Pt5IrLa8 (I-4), Hf on the La site (next to 3 Pt), 12.5% Hf-doped / GGA-PBEsol / density of states within about 0.4 eV of the Fermi level: 0.801 states/eV per atom
AuPdPt2Mg4 (R-3m) / r2SCAN-L / density of states within about 0.4 eV of the Fermi level: 0.328 states/eV per atom
Rh2MgSi (Cmcm) / r²SCAN / density of states within about 0.4 eV of the Fermi level: 0.485 states/eV per atom
Ga5Cu6Hf3 (C2/m), neutral Ga vacancy defect (8-fold site), supercell of 28 atoms / r2SCAN+SOC / density of states within about 0.4 eV of the Fermi level: 0.402 states/eV per atom
GaAlSc6O (F-43m) / SCAN+rVV10 / density of states within about 0.4 eV of the Fermi level: 0.969 states/eV per atom / energy of mixing from Sc6Ga2O and Sc6Al2O in the Fm-3m structure: 0.804 meV/atom
BaCaNi2Si2 (P4mm), Au substituting for Ni, 1 in 8 / HSE03+SOC / density of states within about 0.4 eV of the Fermi level: 0.546 states/eV per atom
Hf5GaSb3 (P63/mcm), Ge substituting for Ga, 1 in 4 / OFR2 / density of states within about 0.4 eV of the Fermi level: 0.415 states/eV per atom
Al3ZnAg4La2 (C222), Ge on the Al site (4-fold site), 1 of 9 replaced / optPBE-vdW / density of states within about 0.4 eV of the Fermi level: 0.639 states/eV per atom
Zr6PtSb2 (P31m) / HSE12 / density of states within about 0.4 eV of the Fermi level: 0.431 states/eV per atom
V2Mn3Ru3 (R3m) / r²SCAN (remark: doubtful) / density of states within about 0.4 eV of the Fermi level: 0.838 states/eV per atom / spin polarisation near the Fermi level: 8.16 % / largest spin moment on one atom: 3.760 μB
AlPt6Mg (P4/mmm) / r2SCAN+SOC / density of states within about 0.4 eV of the Fermi level: 0.657 states/eV per atom
Sc4P3Te (P63/mmc), Se on the P site (site 1 of 2), 1 of 18 replaced / LDA / density of states within about 0.4 eV of the Fermi level: 0.312 states/eV per atom
MgZr2Sn (I4/mmm) / GGA-PBEsol / density of states within about 0.4 eV of the Fermi level: 0.680 states/eV per atom
AuNi3La2As4 (P-4m2), neutral Au vacancy defect, supercell of 40 atoms / HSE06 / density of states within about 0.4 eV of the Fermi level: 0.309 states/eV per atom
In6Ag3Ni (P3m1), neutral In vacancy defect (next to 2 Ag, 6 In and 3 Ni), supercell of 30 atoms / GGA-PBEsol / density of states within about 0.4 eV of the Fermi level: 0.315 states/eV per atom
Sn2Rh2Sr (P4/nmm), neutral Rh vacancy defect (5-fold site), supercell of 30 atoms / r2SCAN+D3(BJ) / density of states within about 0.4 eV of the Fermi level: 0.518 states/eV per atom